DFT results

ScZr4TiSi4 (P4/m) by vdW-DF3-opt2 -> near-Fermi-level density of states (DOS, window half-width ≈ 0.2 eV) 0.987 states/eV per atom